A Zn atom (bonded to 4 O; 3.09 Å from the defect) at an O vacancy holding two H (charge 0; as two H on metals; the missing O was bonded to 3 Zn; nearest metals Zn at 1.6 Å, Zn at 2.1 Å, Zn at 2.3 Å, Zn at 3.1 Å and In at 3.7 Å) in amorphous InGaZnO4 (cooled at 270 K/ps) was studied in LAK on r2SCAN geometries (remark: such values missed their lab check; a learned potential made the glass), where its ⁶⁷Zn quadrupole coupling C_Q (eQV_zz/h) equals 17.4 MHz.